Simulation summary

When lutetium palladium arsenide (LuPdAs) (#189) is calculated with PBEsol, quasi-harmonic to first order, the average linear thermal expansion coefficient from 300 to 1000 K calculated with PBEsol is 13.7 10⁻⁶/K, the direction-averaged linear CTE at 300 K from PBEsol is 13.4 10⁻⁶/K, the Grüneisen γ (PBEsol, 300 K) is 2.21 and the PBEsol thermal pressure coefficient at 300 K is 4.96 MPa/K.
When scandium iridium silicide (Sc4Ir7Si6) (#229) is calculated with PBEsol, quasi-harmonic to first order, the average linear thermal expansion coefficient from 300 to 1000 K calculated with PBEsol is 8.2 10⁻⁶/K, the direction-averaged linear CTE at 300 K from PBEsol is 7.6 10⁻⁶/K, the Grüneisen γ (PBEsol, 300 K) is 1.85 and the PBEsol thermal pressure coefficient at 300 K is 4.66 MPa/K.
We ran PBEsol, quasi-harmonic to first order on calcium palladium phosphide (CaPd3P) (#41) and found that its average linear thermal expansion coefficient from 300 to 1000 K calculated with PBEsol is 12.5 10⁻⁶/K, its direction-averaged linear CTE at 300 K from PBEsol is 11.9 10⁻⁶/K, its Grüneisen γ (PBEsol, 300 K) is 1.80 and its PBEsol thermal pressure coefficient at 300 K is 4.02 MPa/K.
When neodymium scandium nickel arsenide (NdScNiAs2) (#186) is calculated with PBEsol, quasi-harmonic to first order, the average linear thermal expansion coefficient from 300 to 1000 K calculated with PBEsol is 10.9 10⁻⁶/K, the direction-averaged linear CTE at 300 K from PBEsol is 10.4 10⁻⁶/K, the Grüneisen γ (PBEsol, 300 K) is 1.62 and the PBEsol thermal pressure coefficient at 300 K is 3.27 MPa/K.
We ran PBEsol, quasi-harmonic to first order on LaPdGe2 (Cmcm) and found that its average linear thermal expansion coefficient from 300 to 1000 K calculated with PBEsol is 11.7 10⁻⁶/K, its direction-averaged linear CTE at 300 K from PBEsol is 11.3 10⁻⁶/K and its Grüneisen γ (PBEsol, 300 K) is 1.69.
We ran PBEsol, quasi-harmonic to first order on ErCuP2 (Pnma) and found that its average linear thermal expansion coefficient from 300 to 1000 K calculated with PBEsol is 11.6 10⁻⁶/K, its direction-averaged linear CTE at 300 K from PBEsol is 11.1 10⁻⁶/K, its Grüneisen γ (PBEsol, 300 K) is 1.55 and its PBEsol thermal pressure coefficient at 300 K is 3.68 MPa/K.
We ran PBEsol, quasi-harmonic to first order on Er2CBi (P63/mmc) and found that its average linear thermal expansion coefficient from 300 to 1000 K calculated with PBEsol is 13.5 10⁻⁶/K, its direction-averaged linear CTE at 300 K from PBEsol is 12.9 10⁻⁶/K, its Grüneisen γ (PBEsol, 300 K) is 1.91 and its PBEsol thermal pressure coefficient at 300 K is 3.40 MPa/K.
We ran PBEsol, quasi-harmonic to first order on samarium thorium nitride (SmThN2) (#166) and found that its average linear thermal expansion coefficient from 300 to 1000 K calculated with PBEsol is 7.7 10⁻⁶/K, its direction-averaged linear CTE at 300 K from PBEsol is 7.0 10⁻⁶/K, its Grüneisen γ (PBEsol, 300 K) is 1.57 and its PBEsol thermal pressure coefficient at 300 K is 3.53 MPa/K.